Computed values

We ran HSE06 on a thin (110)-oriented layer of IrCo2Al (about 7 Å thick) and found that its total magnetic moment per atom is 1.06 μ_B/atom.

We ran r²SCAN on a (110) slab of BaRu2O8 in #12 (9.4 Å film) and found that its total magnetic moment per atom is 0.18 μ_B/atom.

We ran r²SCAN on ZrFeNi2Pd2 in #44 and found that its total magnetic moment per atom is 0.61 μ_B/atom.

We ran PBEsol on the (110) surface of ZrTi4Co in P4/mmm (4.2 Å film) and found that its total magnetic moment per atom is 0.00 μ_B/atom.

We ran PBEsol on a (010) slab of FePt3Cu2 in #65 (17.5 Å film) and found that its total magnetic moment per atom is 0.68 μ_B/atom.

When a thin (010)-oriented layer of PtNi2 (about 11 Å thick) is calculated with PBEsol+SOC, the total magnetic moment per atom is 0.57 μ_B/atom.

We ran r2SCAN+D3(BJ) on a two-dimensional crystal of Nb3VTe8 in #166 (1 layer) (remark: not the ground state) and found that its total magnetic moment per atom is 0.23 μ_B/atom.

We ran HSE06 on a (101) slab of BaMn2Bi2 in #139 (12.9 Å film) (remark: not the ground state) and found that its total magnetic moment per atom is 1.74 μ_B/atom.